Computed values

| formula | case | method | remark | result |
|---|---|---|---|---|
| a-InGaZnO₄ | O atom (bonded to 2 In, 1 Ga and 1 Zn; 3.21 Å from the defect) at interstitial H (charge -1; as a hydroxyl; nearest metals Ga at 2.4 Å, Ga at 2.5 Å, Ga at 2.7 Å, In at 2.8 Å and Ga at 2.9 Å) | r2SCAN meta-GGA | not checked against measurements; a learned potential made the glass; it may ionize in a larger cell; metals trap two of the electrons, and in HSE06 such forms are almost never as stable as charge +1; without the cell's charged background, about 0.2 eV higher per unit of positive charge; with the core hole its sign may differ | initial-state O 1s core-level shift (CLS) from the mean O binding energy in the defect-free film -0.14 eV; O 1s BE shift (initial state only, same atom, defective minus pristine) 0.19 eV |
| O DB with two Hf back bonds near the amorphous HfO₂/monolayer WSe₂ interface | 1.4 Å deep in a-HfO₂, measured from interface 2 | r2SCAN+rVV10 | one site in one model; shallow levels aren't counted | charge state of lowest formation energy for EF from Ev to Ec of monolayer WSe₂ -1 e |
| amorphous indium zinc oxide with an atomic In:Zn ratio of 1:1 | O atom (neighbours Zn at 1.97 Å (which has 4 O), In at 2.05 Å (5 O), In at 2.11 Å (6 O); 2.39 Å from the defect) at interstitial H (charge 0; as H on metal; nearest metals Zn at 1.8 Å, Zn at 1.8 Å, In at 2.9 Å, In at 3.0 Å and Zn at 3.2 Å) | HSE06 on r2SCAN geometries | a learned potential made the glass; the structure isn't a minimum in HSE06; this form is never the stable one in HSE06 | s-orbital spin population in the atom's PAW sphere 0.004 electrons; p-orbital spin population in the atom's PAW sphere 0.137 electrons |
| gas-phase reaction InMe2(NEtMe) → InMe2(NHMe) + C2H4 | - | ωB97M(2)//PBE0-D3(BJ) | not checked against measurements | one-step enthalpy of the transition state relative to the reactants at 298 K 265.4 kJ mol⁻¹ |
| hydroxylated α-Al₂O₃(0001) slab bearing 15.3 bridging OH per square nanometer of surface | band of the O-H stretch of OH bonded to two Al (the higher in wavenumber of 2 such; 2 modes per cell) at the reacting site before the step O-H* + MoOCl4 → O-MoOCl3* + HCl, supercell cross-section 1.4 nm² | GGA-PBEsol | - | average bond length for the stretching mode 0.968 Å |
| CO2 adsorbed on Si-terminated CoSi2(111) | - | r2SCAN+rVV10//rev-vdW-DF2 | the same calculation in rev-vdW-DF2 missed its lab check on binding energies | harmonic free energy of adsorption at 10 Pa and 200 °C 0.31 eV; harmonic free energy of adsorption at 10 Pa and 300 °C 0.56 eV; harmonic free energy of adsorption at 10 Pa and 400 °C 0.81 eV |
| NMe3 adsorbed on bare Ru(0001) | coverage 0.99 × 10¹⁴ cm⁻², molecular state | vdW-DF2 | the same calculation in r2SCAN+rVV10 missed its lab check | adsorption energy E_ads (negative = exothermic) -0.93 eV |
| sinoite (Si₂ON₂) | Mo dopant on a Si site (MoSi) | r2SCAN meta-GGA | - | shortest Mo–O separation, defect charge +1 1.83 Å; off-center displacement of Mo (charge state +1) 0.13 Å; shortest Mo–O separation, defect charge 0 1.87 Å; off-center displacement of Mo (charge state 0) 0.24 Å; shortest Mo–O separation, defect charge -2 1.92 Å; off-center displacement of Mo (charge state -2) 0.52 Å |